First-principles data

## Ba2SrAu6 intermetallic (space group P6/mmm), (10-10) surface plane, film 14.3 angstroms in thickness
r2SCAN results
density of states within about 0.2 eV of the Fermi level: 0.247 states/eV per atom

## orthorhombic FeSi2, Li substituting for Fe (Li_Fe) (site 1 of 2), site fraction 1/8
mBJ results
calculated gap between filled and empty levels: 0.000 eV